A substitutional Sb impurity at the Mo site (site 1 of 2) in NbWMo₂S₈ (space group Pmm2, No. 25) (on 1 of 4 sublattice sites) was studied in MACE-MPA-0 (machine-learned potential) (remark: doubtful: it includes the strain energy of another functional's geometry), where its substitution energy E_sub equals 4.34 eV.

Within r²SCAN, a substitutional Nb impurity at the Ti site (site 3 of 3) in TiSiC₂ (space group P3m1, No. 156) (on 1 of 9 sublattice sites) is found to have a substitution energy E_sub of 0.68 eV.